Calculated properties

crystal; theory; work of separation [J/m²]; shortest distance across [Å]; interface dipole [eV]
Cu2SnS3 (010) deposited on PbS (110); r2SCAN+rVV10; 0.66; 2.43; 0.58